Task: estimate the r²SCAN result for the (101̄0) face of ordered Si₀.₅Ge₀.₅ [P6₃mc] (10.2 Å film, hydrogen-capped).
Answer: nucleus-to-nucleus film thickness excluding hydrogen atoms 9.078 angstrom and shortest distance between non-H atoms 2.351 angstrom

Task: estimate the GGA-PBEsol result for the (0001) surface of hexagonal diamond Sn [P63/mmc] (7.6 Å film, hydrogen-capped).
Answer: nucleus-to-nucleus film thickness excluding hydrogen atoms 4.620 angstrom and shortest distance between non-H atoms 2.807 angstrom

Task: estimate the GGA-PBE result for the (11-20) surface of SiGe3 [R3m] (8.0 Å film, hydrogen-capped).
Answer: nucleus-to-nucleus film thickness excluding hydrogen atoms 6.027 angstrom and shortest distance between non-H atoms 2.411 angstrom

Task: estimate the GGA-PBE result for the (101̄0) face of 4H-silicon carbide (8.0 Å film, hydrogen-capped).
Answer: nucleus-to-nucleus film thickness excluding hydrogen atoms 7.134 angstrom and shortest distance between non-H atoms 1.887 angstrom

Q: What does GGA-PBEsol give for the (010) face of SnGe₂C₃ [Imm2] (15.0 Å film, hydrogen-capped)?
A: The nucleus-to-nucleus film thickness excluding hydrogen atoms is 13.46 angstrom and the shortest distance between non-H atoms is 1.957 angstrom.

Task: estimate the r²SCAN result for the (100) face of ordered Sn₀.₂₅Si₀.₇₅ [Pmn2₁] (4.0 Å film, hydrogen-capped).
Answer: nucleus-to-nucleus film thickness excluding hydrogen atoms 2.157 angstrom and shortest distance between non-H atoms 2.339 angstrom

Q: What does GGA-PBE give for the (001) face of ordered Ge₀.₂₅Si₀.₇₅ [C2/m] (13.4 Å film, hydrogen-capped)?
A: The nucleus-to-nucleus film thickness excluding hydrogen atoms is 12.07 angstrom and the shortest distance between non-H atoms is 2.372 angstrom.

Q: What does r²SCAN give for the (0001) surface of 4H diamond (C) [P63/mmc] (8.3 Å film, hydrogen-capped)?
A: The nucleus-to-nucleus film thickness excluding hydrogen atoms is 6.676 angstrom and the shortest distance between non-H atoms is 1.530 angstrom.

Q: What does r²SCAN give for the (101̄0) face of ordered Sn₀.₅Ge₀.₅ [P6₃mc] (11.2 Å film, hydrogen-capped)?
A: The nucleus-to-nucleus film thickness excluding hydrogen atoms is 8.643 angstrom and the shortest distance between non-H atoms is 2.633 angstrom.

Task: estimate the GGA-PBEsol result for the (11-20) surface of SiSn [P3m1] (4.2 Å film, hydrogen-capped).
Answer: nucleus-to-nucleus film thickness excluding hydrogen atoms 2.087 angstrom and shortest distance between non-H atoms 2.334 angstrom

Task: estimate the GGA-PBE result for the (001) face of germanium-I (10.1 Å film, hydrogen-capped).
Answer: nucleus-to-nucleus film thickness excluding hydrogen atoms 8.525 angstrom and shortest distance between non-H atoms 2.472 angstrom

Q: What does GGA-PBEsol give for the (100) face of GeSi₅ [Imm2] (5.8 Å film, hydrogen-capped)?
A: The nucleus-to-nucleus film thickness excluding hydrogen atoms is 3.875 angstrom and the shortest distance between non-H atoms is 2.343 angstrom.

Q: What does GGA-PBEsol give for the (001) surface of Ge2Si3 [C2/m] (5.3 Å film, hydrogen-capped)?
A: The nucleus-to-nucleus film thickness excluding hydrogen atoms is 4.356 angstrom and the shortest distance between non-H atoms is 2.334 angstrom.

Q: What does GGA-PBE give for the (112̄0) face of SnGe₄Si [P3m1] (6.2 Å film, hydrogen-capped)?
A: The nucleus-to-nucleus film thickness excluding hydrogen atoms is 4.375 angstrom and the shortest distance between non-H atoms is 2.409 angstrom.

Q: What does GGA-PBE give for the (100) surface of Ge5Si [Imm2] (6.1 Å film, hydrogen-capped)?
A: The nucleus-to-nucleus film thickness excluding hydrogen atoms is 3.973 angstrom and the shortest distance between non-H atoms is 2.413 angstrom.

Q: What does GGA-PBE give for the (10-10) surface of hexagonal diamond Si [P63/mmc] (6.7 Å film, hydrogen-capped)?
A: The nucleus-to-nucleus film thickness excluding hydrogen atoms is 4.384 angstrom and the shortest distance between non-H atoms is 2.354 angstrom.

Q: What does GGA-PBEsol give for the (100) face of Si₃GeSn₂ [Imm2] (8.2 Å film, hydrogen-capped)?
A: The nucleus-to-nucleus film thickness excluding hydrogen atoms is 6.410 angstrom and the shortest distance between non-H atoms is 2.341 angstrom.

Q: What does GGA-PBEsol give for the (112̄0) face of SnSi₂Ge₃ [P3m1] (8.1 Å film, hydrogen-capped)?
A: The nucleus-to-nucleus film thickness excluding hydrogen atoms is 6.341 angstrom and the shortest distance between non-H atoms is 2.388 angstrom.

Q: What does GGA-PBE give for the (010) face of SnGeSi₄ [Imm2] (4.0 Å film, hydrogen-capped)?
A: The nucleus-to-nucleus film thickness excluding hydrogen atoms is 2.112 angstrom and the shortest distance between non-H atoms is 2.348 angstrom.

Q: What does GGA-PBEsol give for the (112̄0) face of GeSi₂ [P3m1] (5.8 Å film, hydrogen-capped)?
A: The nucleus-to-nucleus film thickness excluding hydrogen atoms is 3.895 angstrom and the shortest distance between non-H atoms is 2.342 angstrom.

Task: estimate the DFT-LDA result for the (100) face of Ge₂Si [Pmn2₁] (5.9 Å film, hydrogen-capped).
Answer: nucleus-to-nucleus film thickness excluding hydrogen atoms 3.923 angstrom and shortest distance between non-H atoms 2.371 angstrom

Q: What does GGA-PBEsol give for the (112̄0) face of ordered Sn₀.₂₅Si₀.₂₅Ge₀.₅ [R3m] (6.2 Å film, hydrogen-capped)?
A: The nucleus-to-nucleus film thickness excluding hydrogen atoms is 4.279 angstrom and the shortest distance between non-H atoms is 2.395 angstrom.

Q: What does GGA-PBEsol give for the (11-20) surface of SnGe3 [P3m1] (4.2 Å film, hydrogen-capped)?
A: The nucleus-to-nucleus film thickness excluding hydrogen atoms is 2.144 angstrom and the shortest distance between non-H atoms is 2.425 angstrom.

Q: What does GGA-PBEsol give for the (100) face of Si₃CGe₂ [I4̄m2] (7.3 Å film, hydrogen-capped)?
A: The nucleus-to-nucleus film thickness excluding hydrogen atoms is 5.678 angstrom and the shortest distance between non-H atoms is 1.992 angstrom.